Nb4GaGe in P4/mcc, (101) surface, 10.0 Å film | vdW-DF2 | work function 4.26 eV
tetragonal YScSi in I4/mmm, (001) face, thickness t = 7.6 Å | MS1 | work function 2.46 eV